Calculations on near-interfacial C-site Si in the SiO2/4H-SiC(1-100) system (distance to interface 2: 1.0 Å, within 4H-SiC, site coordination: 4 Si) with TASK (remark: one site in one model; shallow levels aren't counted) yield a stable charge with the Fermi level at the VBM of 4H-SiC of 1 e and a stable charge with the Fermi level at the CBM of 4H-SiC of 0.00 e.